Formula  Space group  Theory  Result
ReCl3  #166  r2SCAN+rVV10 shifted to the HSE06 gap  direct absorption at 589 nm 22 per μm
Hg2RuBr8  P-1  r2SCAN+rVV10 shifted to the HSE06 gap  direct absorption at 589 nm 18 per μm; efficiency of an ideal solar cell 0.5 μm thick by direct absorption 32.7 %
Sr2Sb2O2Te3  #12  r2SCAN+rVV10 shifted to the HSE06 gap  direct absorption at 589 nm 48 per μm
CsCuCl6  #2  r2SCAN+rVV10 shifted to the HSE06 gap  direct absorption at 589 nm 6.7 per μm
Cr4O3F9  #1  r2SCAN+U shifted to the HSE06 gap  direct absorption at 589 nm 29 per μm; efficiency of an ideal solar cell 0.5 μm thick by direct absorption 24.0 %
Cs(O2)4  Immm  r2SCAN+rVV10 shifted to the HSE06 gap  direct absorption at 589 nm 32 per μm
Rb2VI4Cl2  C2/m  r2SCAN+U+rVV10 shifted to the HSE06 gap  direct absorption at 589 nm 11 per μm
CsPd(SO4)2  #2  r2SCAN shifted to the HSE06 gap  direct absorption at 589 nm 21 per μm; efficiency of an ideal solar cell 0.5 μm thick by direct absorption 30.2 %
Ca5Y3Mn3Ti5O24  #1  r2SCAN+U shifted to the HSE06 gap  direct absorption at 589 nm 7.5 per μm
ScSeS  #2  r2SCAN shifted to the HSE06 gap  direct absorption at 589 nm 7.7 per μm
C16H8F2N2O2  #14  r2SCAN+rVV10 shifted to the HSE06 gap  direct absorption at 589 nm 0.42 per μm
Rb4LiCu3F12  #139  r2SCAN shifted to the HSE06 gap  direct absorption at 589 nm 45 per μm